Simulation summary

MgCaSrTeO6 in Cm; r2SCAN; total (electronic + ionic) dielectric constant: 22
WHf4 in I4/m; PBEsol; wavenumber of the lowest-lying optical phonon at the Brillouin zone centre (negative if imaginary): 59.33 1/cm
La2SSeH2 in P-3m1; r2SCAN; ε∞ (isotropic average): 6.963; orientationally averaged refractive index in the long-wavelength limit: 2.639; birefringence Δn (ne − no): -0.052
TaVSi2P2 in P4mm; PBEsol; ΔEf: -0.7 eV atom⁻¹
CaSr2O3 in P-3m1, +1% biaxial strain in the (0001) plane; GW (G₀W₀@HSE06); calculated band gap: 5.7 eV
NaH2SI in Pmma; r2SCAN; volumetric mass density: 2.514 g/cm3; mean NN distance: 1.962 Å; a: 8.040 Å; b: 4.536 Å; unit cell dimension c: 6.663 Å; mean distance between the sodium site and the 10 closest atoms: 3.396 Å
Pt3CoO6 in Cmmm; r²SCANh (remark: not the ground state); atomic volume: 11 Å^3/atom
CoMo in P4/mmm, on the lattice of MoIr; optB88-vdW; wavenumber of the lowest-lying optical phonon at the Brillouin zone centre (negative if imaginary): 97.25 1/cm
Co2RhTi3 in P4/mmm; PBEsol; wavenumber of the lowest-lying optical phonon at the Brillouin zone centre (negative if imaginary): 85.19 1/cm
PtCuMo in I4mm; r2SCAN; ΔEf: -0.1 eV atom⁻¹
SnPtS2Te2 in P2/m; rVV10 (remark: doubtful: it relaxed to a cell whose proportions differ from the given one's by over 8%); wavenumber of the lowest-lying optical phonon at the Brillouin zone centre (negative if imaginary): 70.17 1/cm
niobium diphosphide in C2/m, +3.6% uniaxial strain along [010]; PET-OMat-S (machine-learned potential) (remark: without LO-TO splitting); highest optical phonon frequency at Γ: 404 1/cm
AlCdRhIr in F-43m; OFR2; ΔEf: -0.4 eV atom⁻¹
ZnLiRbO2 in P3m1; TM; me*: 0.29 m_0
ruthenium diselenide in P42/mnm; GAM; ΔEf: 0.2 eV atom⁻¹ [measured: RuSe2 (Pa-3): formation enthalpy = -170.55 kJ/mol, or -0.5892 eV/atom]
CdSnTe2 in P3m1; LDA (remark: without LO-TO splitting); highest optical phonon frequency at Γ: 177 1/cm